First-principles data

compound & space group & case & theory & computed bandgap [eV] \\
\hline
TiSnSSe3 & Pm & - & LDA (VWN) & 0.00 \\
CdSiCS & #156 & (11$\bar{2}$0) surface, 6.7 Å thick film & AM05 & 0.96 \\